Calculated properties

Task: estimate the r²SCAN result for Ba1 N2 Nb4 O3 (I4/mmm).
Answer: net magnetic moment 0.0 μB per atom